* cubic niobium carbide, +2.25% uniaxial strain along [111]: DFT-HSE06 density of states within about 0.2 eV of the Fermi energy 0.291 states/eV per atom, average electron speed at the Fermi level 10.11 10⁵ m/s, ΔE vs. the undeformed cell 9.112 meV per atom, σ_uniaxial (tensile > 0) 11.11 GPa
* monoclinic ZrHfSb in C2/c, monoclinic: DFT-HSE06 calculated bandgap energy 0.00 eV